Simulation summary

Crystal & Case & Method & Remark & E_seg vs. substitutional solute in bulk Ir (E_seg < 0: segregation favored) [eV] \\
\hline
tantalum impurity at the CSL Σ5 (210)[001] symmetric tilt boundary in fcc iridium & Ir substitutional site, 1.8 Å off the boundary plane, 1 solute/0.83 nm² & r2SCAN & this method missed its lab check & -0.06 \\